First-principles data

Crystal; System; Method; Remark; Thermodynamic transition level (+1/-1) below EC (most favorable site per charge state, only hydride configurations at q = -1) [eV]
interstitial H in amorphous InGaZnO4; mean over samples; r²SCAN; "a learned potential made the glass; not checked against measurements; the RPA puts such levels lower in energy"; -1.00